{"formula": "zinc-blende SiGe", "sg": "F-43m", "case": "Sb on Si's site next to a vacancy of Si, an ordered alloy, net spin 2 μB at charge -1 and 1 μB at charge -2", "xc": "r²SCAN", "remark": "the same atoms are lower as another defect; the spin is unsure; it has rearranged away from the named sites; this method missed its lab check", "(1−/2−) charge transition level above the VBM [eV]": 0.26, "(1−/2−) charge transition level below the CBM [eV]": 0.51}
{"formula": "tetragonal Al2SbAs", "sg": "P-4m2", "case": "substitutional silver impurity at the aluminum site (AgAl), ordered phase of the alloy", "xc": "DD-RSH-CAM", "remark": "spin-orbit coupling matters here, and is left out; less sure for a partly filled d or f shell; a less sure level", "(0/1−) charge transition level above the VBM [eV]": 0.57, "(0/1−) charge transition level below the CBM [eV]": 0.85}
{"formula": "3R-MoS2", "sg": "R3m", "case": "substitutional beryllium impurity at the molybdenum site (BeMo)", "xc": "HSE06", "remark": "a lower state may be missing", "(0/1−) charge transition level above the VBM [eV]": 0.28, "(0/1−) charge transition level below the CBM [eV]": 1.01, "(1−/2−) charge transition level above the VBM [eV]": 0.75, "(1−/2−) charge transition level below the CBM [eV]": 0.55}
{"formula": "beta-Ga2O3", "case": "sulfur–vacancy defect pair (SO–VO), O sites: CN = 3 to Ga, d_avg = 1.91 Å, and CN = 3 to Ga, d_avg = 1.87 Å, M = 1 μB (q = +1), 0 μB (q = 0), metastable at q = +1", "xc": "r²SCAN", "remark": "one charge is never the lowest (negative U); this method missed its lab check", "(1+/0) charge transition level above the VBM [eV]": 1.12, "(1+/0) charge transition level below the CBM [eV]": 1.90}
{"formula": "ZrSiO4", "sg": "I41/amd", "case": "N on O's site, net spin 1 μB at charge +2 and 0 μB at charge +1, in a metastable form at charge +1", "xc": "HISS", "remark": "one charge is never the lowest (negative U); the same atoms are lower as another defect; this method missed its lab check", "(2+/1+) charge transition level above the VBM [eV]": 2.13, "(2+/1+) charge transition level below the CBM [eV]": 5.29}
{"formula": "α-quartz SiO2", "case": "carbon–fluorine defect pair (CO–FO), total magnetic moment 1 μB for q = +2 and 0 μB for q = +1, metastable configuration at q = +1", "xc": "HSE06", "remark": "one charge is never the lowest (negative U); the pair isn't bound at some charges", "(2+/1+) charge transition level above the VBM [eV]": 2.76, "(2+/1+) charge transition level below the CBM [eV]": 5.06}
{"formula": "CH on Se's site in free-standing monolayer PdSe2 (pentagonal)", "xc": "HSE06", "remark": "a charge is only barely stable; such values missed their lab check", "(1+/0) charge transition level above the VBM [eV]": 0.14, "(1+/0) charge transition level below the CBM [eV]": 2.07, "ε(+1/0) − E_vac [eV]": -5.83}
{"formula": "alpha-Al2O3", "sg": "R-3c", "case": "zinc–hydrogen defect pair (Zn_Al–H_i), total magnetic moment 1 μB for q = +1 and 0 μB for q = 0", "xc": "HSE06", "(1+/0) charge transition level above the VBM [eV]": 0.56, "(1+/0) charge transition level below the CBM [eV]": 7.55}
{"formula": "zircon-type HfSiO4", "case": "substitutional gadolinium impurity at the silicon site (GdSi)", "xc": "DD-RSH-CAM", "remark": "the carriers may be the host's own; a charge may not be stable; this method missed its lab check; 4f levels left out", "(3+/2+) charge transition level above the VBM [eV]": 1.23, "(3+/2+) charge transition level below the CBM [eV]": 7.67}
{"formula": "HfZrO4", "sg": "P2_1", "case": "substitutional erbium impurity at the zirconium site (ErZr), ordered phase of the alloy", "xc": "HSE06", "remark": "the host's gap may be too narrow; not checked against measurements; 4f levels left out", "(1+/1−) charge transition level above the VBM [eV]": 0.88, "(1+/1−) charge transition level below the CBM [eV]": 4.86}
{"formula": "C-type Dy2O3", "case": "interstitial gold (Au_i)", "xc": "r2SCAN with HSE06 band edges", "remark": "a lower state may be missing; spin-orbit coupling matters here, and is left out; less sure for a partly filled d or f shell; the carriers may be the host's own; an unsure finite-size correction; the host's gap may be too narrow", "(3+/1+) charge transition level above the VBM [eV]": 1.19, "(3+/1+) charge transition level below the CBM [eV]": 4.26}
{"formula": "GaN", "case": "calcium–phosphorus defect pair (CaGa–PN), total magnetic moment 1 μB for q = 0 and 0 μB for q = -1", "xc": "DD-r2SCAN", "remark": "the pair isn't bound at some charges", "(0/1−) charge transition level above the VBM [eV]": 1.35, "(0/1−) charge transition level below the CBM [eV]": 2.34}
{"formula": "tetragonal MgZnSe2", "sg": "P-4m2", "case": "substitutional titanium impurity at the zinc site (TiZn), ordered phase of the alloy", "xc": "HSE06", "remark": "less sure for a partly filled d or f shell; the host's gap may be too narrow; this method missed its lab check", "(2+/1+) charge transition level above the VBM [eV]": 0.51, "(2+/1+) charge transition level below the CBM [eV]": 2.43, "(1+/0) charge transition level above the VBM [eV]": 1.75, "(1+/0) charge transition level below the CBM [eV]": 1.20}
{"formula": "substitutional chlorine on the selenium sublattice of a suspended 2H-WSe2 monolayer at 2% compressive biaxial strain", "xc": "r2SCAN+rVV10", "remark": "such values missed their lab check", "(1+/0) charge transition level above the VBM [eV]": 1.19, "(1+/0) charge transition level below the CBM [eV]": 0.58, "ε(+1/0) − E_vac [eV]": -4.08, "(0/1−) charge transition level above the VBM [eV]": 1.63, "(0/1−) charge transition level below the CBM [eV]": 0.13, "ε(0/-1) − E_vac [eV]": -3.63}
{"formula": "AlAs", "case": "substitutional titanium impurity at the aluminum site (TiAl), total magnetic moment 1 μB for q = 0 and 2 μB for q = -1", "xc": "HISS", "remark": "this method missed its lab check", "(0/1−) charge transition level above the VBM [eV]": 1.72, "(0/1−) charge transition level below the CBM [eV]": 0.65}
{"formula": "tetragonal PbTiO3", "sg": "P4mm", "case": "interstitial gold (Au_i)", "xc": "DD-RSH-CAM", "remark": "a lower state may be missing; spin-orbit coupling matters here, and is left out; less sure for a partly filled d or f shell; this method missed its lab check", "(3+/1+) charge transition level above the VBM [eV]": 1.56, "(3+/1+) charge transition level below the CBM [eV]": 2.30}